Simulation summary

| Formula | Space group | Case | Functional | Closest oxygen–aluminum distance, charge state 0 [angstrom] | Closest oxygen–aluminum distance, charge state -2 [angstrom] |
|---|---|---|---|---|---|
| Al₃InAs₄ | P4̄3m, cubic | O interstitial (Oᵢ), ordered alloy | HSE | 1.70 | 1.86 |